Simulation summary

HSE gives Ga substituting for B (site 1 of 2) in TaNbFe2B2 [Amm2] (1 in 10) a near-Fermi-level density of states (DOS, window half-width ≈ 0.4 eV) of 0.252 states/eV per atom, an electron spin polarization in an energy window around E_F of -20.08 %, a total magnetic moment per cell of 23.12 μ_B and a largest atomic spin magnetic moment of 3.109 μ_B.
MACE-MPA-0 (machine-learned potential) gives Zr5C2N3(1 1 0) [#139] (thickness t = 6.9 Å) a surface energy per unit area of 1.7 J/m^2.
HSE predicts that Y2C [#227] has a calculated VBM–CBM gap of 0.0 eV. In experiments on Y2C (R-3m), the band gap is 0 eV (metallic, no gap).
DFT-LDA gives In incorporated on the Pt sublattice (In_Pt) in 1T-PtS2 (1 in every 9 substituted) a calculated largest energy gap near the Fermi level of 0.432 eV and a calculated energy separation between the highest filled and lowest empty states of 0.000 eV. Measurements on undoped PtS2 (P-3m1) find a band gap of 0.95 eV.
r²SCAN predicts that La2CoPtGe4(1 1 0) [#38] (thickness t = 4.6 Å) has a near-Fermi-level density of states (DOS, window half-width ≈ 0.2 eV) of 0.674 states/eV per atom.
PET-OMAD-S (machine-learned potential) gives a neutral Sn monovacancy (V_Sn) (site 4 of 6) in Sn3Ge3Si [#8] (pure-element reservoirs, 42-atom supercell) a formation enthalpy of 1.0 eV.
GGA-PBEsol gives CaPbTeS [#123] a compression modulus of 49 GPa.
PET-OMat-S (machine-learned potential) predicts that CdGaAsSe [R3m] has a volume per atom of 27 Å^3/atom.
r²SCAN gives a neutral Zr monovacancy (V_Zr) in Sr2ZrTiO6 [#12] (40-atom supercell) an average outward relaxation of the first-neighbor shell around the defect of 0.069 angstrom and a maximum atomic displacement in the host lattice of 0.257 angstrom.
HLE17 predicts that CrClBr2 [#12] has an electron band mass of 1.95 m0.
PET-OMat-S (machine-learned potential) gives Co incorporated on the Mn sublattice (Co_Mn) in LaMnAl3 [#166] (1 in every 7 substituted) an energy of substitution of -0.5 eV.
GGA-PBEsol gives Cl incorporated on the Se sublattice (Cl_Se) (site 3 of 6) in Ge8SSe6Te [#1] (1 in every 12 substituted) a unit-cell parameter a of 3.907 angstrom, a cell parameter along the b axis of 7.094 angstrom, a length of lattice vector c of 13.60 angstrom, an average bond length at the dopant site (6 nearest neighbors) of 2.932 angstrom and a relative change in mean atomic volume of 0.306 %.
HSE gives Ti5Ru4Zn [P4/mmm] (remark: doubtful: it includes the strain energy of another functional's geometry) an enthalpy of formation of -0.8 eV/atom.
HSE predicts that SrAl2TiO6 [#15] has a calculated E_g^dir of 5.879 eV.
r2SCAN+rVV10 gives a neutral Cd monovacancy (V_Cd) (site 3 of 3) in CdSnO2 [#6] (pure-element reservoirs, 24-atom supercell) a formation enthalpy of 1.3 eV.
GGA-PBEsol predicts that Pd2Cu3Ga8 [#65] has a volume per atom of 16 Å^3/atom.
vdW-DF gives Sc3Ru2Ir(10-10) [#164] (thickness t = 11.7 Å) a near-Fermi-level density of states (DOS, window half-width ≈ 0.2 eV) of 0.580 states/eV per atom.
HSE gives ZrTaN3(1 0 0) [#62] (thickness t = 8.6 Å) an E_vac − E_VBM of 6.0 eV.
HSE gives orthorhombic antiperovskite Sr3SiO(0 0 1) (thickness t = 14.1 Å) a surface energy per unit area of 0.6 J/m^2.
DFT-LDA gives Cl incorporated on the Si sublattice (Cl_Si) (site 1 of 3) in orthorhombic BaSi2 [#62] (x_Cl = 3.12%) a total magnetic moment per cell of 0.999 μ_B and a largest atomic spin magnetic moment of 0.070 μ_B.
HSE predicts that LaRh2Zn5(0 1 0) [#71] (thickness t = 3.7 Å) (remark: doubtful) has a near-Fermi-level density of states (DOS, window half-width ≈ 0.2 eV) of 0.337 states/eV per atom.
WC predicts that Au incorporated on the Ru sublattice (Au_Ru) (next to 8 Al, 2 Co, 1 Ni and 3 Ru) in Ru3CoNi2Al6 [#38] (1 in every 6 substituted) has a near-Fermi-level density of states (DOS, window half-width ≈ 0.4 eV) of 0.391 states/eV per atom.
WC predicts that LaCo2B2(1 0 0) [#139] (thickness t = 7.1 Å) (remark: doubtful: it includes the strain energy of another functional's geometry) has a surface energy per unit area of 2.4 J/m^2.
r²SCAN gives Hf3Co2Zn3 [#189] a near-Fermi-level density of states (DOS, window half-width ≈ 0.2 eV) of 0.654 states/eV per atom.
GGA-PBEsol gives Cd incorporated on the Au sublattice (Cd_Au) in Mg2AuAg [#225] (1 in every 16 substituted) a near-Fermi-level density of states (DOS, window half-width ≈ 0.4 eV) of 0.281 states/eV per atom.
GGA-PBEsol gives rock-salt ZnO(1 1 0) (thickness t = 7.6 Å) a calculated VBM–CBM gap of 0.0 eV. When bulk ZnO (wurtzite, P63mc) is measured, the band gap is 3.2 eV.
HISS gives S incorporated on the N sublattice (S_N) (next to 1 C) in CoC4N6 [#58] (1 in every 24 substituted) a calculated largest energy gap near the Fermi level of 2.656 eV, a calculated energy separation between the highest filled and lowest empty states of 2.656 eV, a total magnetic moment per cell of 5 μ_B and a largest atomic spin magnetic moment of 1.329 μ_B.
rVV10 predicts that TaMo3Se8 [Pm] has a Voigt–Reuss–Hill shear modulus of 29.83 GPa, an E_Hill of 74.69 GPa and a Hill-averaged Poisson ratio of 0.252.
r²SCAN predicts that a neutral Ga monovacancy (V_Ga) (5-fold site) in Ba2CuGa3Al4 [#115] (30-atom supercell) has an average outward relaxation of the first-neighbor shell around the defect of 0.120 angstrom and a maximum atomic displacement in the host lattice of 0.561 angstrom.
WC gives B incorporated on the Be sublattice (B_Be) (site 1 of 2) in MgBe2Te3 [#9] (1 in every 12 substituted) a calculated largest energy gap near the Fermi level of 1.765 eV and a calculated energy separation between the highest filled and lowest empty states of 0.000 eV.
HSE predicts that a film, in (110) orientation, of HfZrCSi (around 12 Å in thickness, indices relative to the ordered structure's axes, outermost Si exchanged for Al) has a calculated VBM–CBM gap of 0.0 eV.
rMS-RPBEl gives Hf4NiSi [#124] (remark: doubtful: it includes the strain energy of another functional's geometry) an enthalpy of formation of -0.5 eV/atom.